First-principles data

Task: estimate the HISS result for oxygen interstitial close to the amorphous ZrO₂/amorphous Al₂O₃ interface (5.5 Å deep in the a-Al₂O₃ layer measured from interface 1, with bonds to 2 Al and 1 O when charged 0, and to 4 Al when charged -2) (remark: one site in one model; shallow levels aren't counted; includes a wider rearrangement of the stack).
Answer: energetically favored charge state with the Fermi level at the top of the valence band of amorphous ZrO₂ 0.00 e and stable charge state at the CBM of amorphous ZrO₂ -2 e